formula	space group	case	method	remark	formation energy [eV]
TiSiO4	F-43m, no. 216	neutral oxygen-site vacancy (VO), 24-atom cell, from the pure elements	r2SCAN+rVV10	doubtful: it includes the strain energy of another functional's geometry	6.12
Zn2Ga2Al3	P-1	neutral Al vacancy (next to 6 Al, 2 Ga and 4 Zn), 28-atom cell, from the pure elements	PBEsol	-	0.36
Sc6Ru5Co	Immm, no. 71	neutral cobalt on the ruthenium site (CoRu) (site 2 of 3), 24-atom cell, from the pure elements	PBEsol	-	0.26
Al2Si2O7	P21/c	neutral Al vacancy, 44-atom cell, from the pure elements	PBEsol	-	12.59
ScAgTe2	R3m	neutral Sc-on-Ag antisite, 28-atom cell, from the pure elements	r2SCAN	-	-0.69
SnSi3C2Ge2	C2, no. 5	neutral tin-site vacancy (VSn), 32-atom cell, from the pure elements	r2SCAN	doubtful	2.17
UNiO4	Imma	neutral Ni vacancy, 24-atom cell, from the pure elements	HSE06	doubtful: it includes the strain energy of another functional's geometry	6.70
Y3PtNi8	Cm, no. 8	neutral yttrium-site vacancy (VY) (next to 12 Ni, 1 Pt and 3 Y), 36-atom cell, from the pure elements	r2SCAN	-	2.71
Ga2Al6As5Sb3	Cm, no. 8	neutral antimony on the arsenic site (SbAs) (site 4 of 5), 48-atom cell, from the pure elements	HSE06	doubtful: it includes the strain energy of another functional's geometry	0.63
ordered WS1.5Se0.5	Imm2, no. 44	neutral selenium on the tungsten site (SeW) (next to 4 S and 2 Se), 24-atom cell, from the pure elements	r2SCAN+rVV10+SOC	doubtful: it includes the strain energy of another functional's geometry	6.17
SrCaIr2Si2	P4mm	neutral Ca-on-Sr antisite, 24-atom cell, from the pure elements	HSE06	doubtful: it includes the strain energy of another functional's geometry	-0.05
SrMg4Zn	Pmma	neutral Mg-on-Sr antisite, 48-atom cell, from the pure elements	BEEF-vdW	doubtful: it includes the strain energy of another functional's geometry	0.96
SrCrNiP2	I-4m2, no. 119	neutral strontium-site vacancy (VSr), 25-atom cell, from the pure elements	MACE-MPA-0 (machine-learned potential)	-	2.83
cotunnite-type CaF2	-	neutral nitrogen interstitial defect (N_{i}), 48-atom cell, Ca-rich	r2SCAN+D3(BJ)-ATM	doubtful: it includes the strain energy of another functional's geometry	6.42
La3In3Ga	P-1, no. 2	neutral nitrogen interstitial defect (N_{i}), 28-atom cell, from the pure elements	HSE06	doubtful: it includes the strain energy of another functional's geometry	-1.42
InGa4Al2As7	R3m	neutral As vacancy (site 2 of 7), 42-atom cell, from the pure elements	PBEsol	-	3.76
Ga2Al5P4As3	R3m, no. 160	neutral aluminum on the arsenic site (AlAs) (site 1 of 3), 42-atom cell, from the pure elements	PBEsol	doubtful: it relaxed to a cell whose proportions differ from the given one's by over 8%	3.35
WMo3Se6Te2	Pm	neutral Te vacancy (next to 2 Mo and 1 W), 24-atom cell, from the pure elements	r2SCAN+rVV10	-	2.44
LiZnCl3	C2/m, no. 12	neutral xenon interstitial defect (Xe_{i}), 30-atom cell, from the pure elements	HSE06+D3(BJ)	doubtful: it includes the strain energy of another functional's geometry	1.88
VTaO4	P2/c	neutral V vacancy, 24-atom cell, from the pure elements	PBEsol	-	3.15
Cd4HgS3Te2	Cm, no. 8	neutral mercury on the tellurium site (HgTe) (next to 3 Cd and 1 Hg), 30-atom cell, from the pure elements	mBEEF	doubtful: it includes the strain energy of another functional's geometry	1.92
Ba2AlTaO6	Fm-3m	neutral O vacancy, 40-atom cell, from the pure elements	HSE06	doubtful: it includes the strain energy of another functional's geometry	6.68
Pb3Zn2S5	Cm, no. 8	neutral sulfur-site vacancy (VS) (site 1 of 5), 30-atom cell, from the pure elements	HSE06	doubtful: it includes the strain energy of another functional's geometry	3.60
La2AuAl6Ge4	R-3m, no. 166	neutral aluminum on the gold site (AlAu), 52-atom cell, from the pure elements	PET-OMAD-S (machine-learned potential)	-	2.45
Ag4Cu3	R-3m, no. 166	neutral copper-site vacancy (VCu) (next to 12 Cu), 28-atom cell, Ag-rich	r2SCAN+SOC	doubtful: it includes the strain energy of another functional's geometry	1.40
TaW3SSe7	Pm, no. 6	neutral selenium self-interstitial (Se_{i}), 24-atom cell, from the pure elements	PET-OMAD-S (machine-learned potential)	doubtful: it includes the strain energy of another functional's geometry	2.44
MgV4GaC2	P-6m2, no. 187	neutral gallium on the magnesium site (Ga_{Mg}), 32-atom cell, from the pure elements	r2SCAN	-	-1.24
Sr4Zn3Ga	Pmm2, no. 25	neutral zinc-site vacancy (VZn) (site 1 of 3), 32-atom cell, from the pure elements	PBEsol	-	0.68
RhCu	I4_1/amd, no. 141	neutral copper on the rhodium site (CuRh), 32-atom cell, Cu-rich	rev-vdW-DF2	doubtful: it includes the strain energy of another functional's geometry	0.04
HfZr6In	P4/mmm, no. 123	neutral hafnium self-interstitial (Hf_{i}), 32-atom cell, from the pure elements	r2SCAN+SOC	doubtful: it includes the strain energy of another functional's geometry	3.42
AcMoGeO6	P312, no. 149	neutral molybdenum self-interstitial (Mo_{i}), 27-atom cell, from the pure elements	PBEsol	-	3.33
La6TaO12	R-3, no. 148	neutral oxygen-site vacancy (VO) (next to 1 Ta), 38-atom cell, from the pure elements	r2SCAN	-	-0.23